First-principles data

When Hf2Zn2Ga in Cmmm is calculated with r²SCAN, the Im ε_inter at ħω = 3 eV is 16 and the Im ε_inter at ħω = 5 eV is 11.

When NbNiRuZn in F-43m is calculated with r²SCAN, the number of electrons in occupied 3d states per Zn atom is 9.9 and the mean energy of the filled zinc 3d states measured from the Fermi level is -7.37 eV.

When NbIrP in P6̄2m, No. 189 is calculated with r²SCAN, the volume is 14.5 Å³/atom.

When MgAl₂Te₃Se in P1, No. 1 is calculated with r²SCAN, the band gap E_g neglecting spin-orbit coupling (r2SCAN) is 2.61 eV.